compound  symmetry  case  theory  remark  result
monoclinic Zr<sub>2</sub>WTiSe<sub>8</sub>  No. 10  -  rev-vdW-DF2  -  cell volume per atom 22.6 A^3/atom
tetragonal Pb<sub>2</sub>ZrTiO<sub>6</sub>  No. 99  titanium-site antimony (Sb<sub>Ti</sub>), substitution level 1/4  HSEsol  -  theoretical largest eigenvalue gap in the neighborhood of the Fermi level 2.610 eV; theoretical energy separation between the highest filled and lowest empty states 0.153 eV; net μ<sub>spin</sub> per cell 1 μB; largest single-site spin moment (m<sub>max</sub>) 0.455 μB
tetragonal HgZn<sub>2</sub>Sn<sub>3</sub>P<sub>6</sub>  No. 115  neutral phosphorus antisite on the zinc site (P<sub>Zn</sub>), periodic cell with 24 atoms  GGA-PBEsol  -  theoretical energy separation between the highest filled and lowest empty states 0.000 eV
ilmenite-type LiAsO3  R-3  Sn substituting for As, 25% Sn  PBE+D3  -  theoretical largest eigenvalue gap in the neighborhood of the Fermi level 2.527 eV; theoretical energy separation between the highest filled and lowest empty states 0.000 eV
monoclinic AgAsO<sub>2</sub> (001) surface  No. 5  12.6-Å-thick slab  AM05  -  γ<sub>surf</sub> 0.32 J/m^2
monoclinic Sr<sub>5</sub>SbP<sub>2</sub>O<sub>12</sub>  No. 10  -  GGA-PBE  -  density of states N(E) averaged over approximately E<sub>F</sub> ± 0.4 eV 0.106 states/eV per atom
monoclinic HfO<sub>2</sub>  -  -  GGA-PBEsol  -  shortest interatomic contact 2.041 Å
orthorhombic CuGaPCl  No. 24  -  GGA-PBEsol  -  incompressibility 49 GPa
scheelite ZrGeO<sub>4</sub> (001) surface  -  5.3-Å-thick slab  optB88-vdW  -  theoretical energy band gap 3.37 eV
bcc Ta  -  substitutional tungsten (W<sub>Ta</sub>), substitution level 1/32  PET-MAD-S 1.6 (machine-learned potential)  -  energy of substitution -0.16 eV
D03 Fe<sub>3</sub>Ni  -  neutral iron vacancy (V<sub>Fe</sub>) (next to 4 Fe and 4 Ni), Fe-rich environment, 32 atoms per supercell  rSCAN  doubtful: it includes the strain energy of another functional's geometry  ΔE<sub>f</sub> 1.57 eV
Sb2SSeI2  Pmn21  neutral S vacancy, 24-atom cell, from the pure elements  PET-MAD-S 1.6 (machine-learned potential)  doubtful: it includes the strain energy of another functional's geometry  ΔE<sub>f</sub> 1.41 eV
Sb4SeSTe4  Pm  -  HSE06 hybrid DFT  -  theoretical smallest direct gap 0.308 eV
Li2TaNbO6  R3  neutral Nb vacancy, 40-atom cell, from the pure elements  GGA-PBE  -  ΔE<sub>f</sub> 16.00 eV
monoclinic Ru<sub>2</sub>Cu<sub>3</sub>Al<sub>5</sub>  No. 12  aluminum-site germanium (Ge<sub>Al</sub>) (next to 6 Al, 4 Cu and 4 Ru), 10% Ge-doped  GGA-PBEsol  -  density of states N(E) averaged over approximately E<sub>F</sub> ± 0.4 eV 0.308 states/eV per atom
monoclinic In<sub>2</sub>AlAs<sub>3</sub>  No. 8  aluminum-site lead (Pb<sub>Al</sub>), substitution level 1/5  GGA-PBEsol  doubtful  energy of substitution 1.51 eV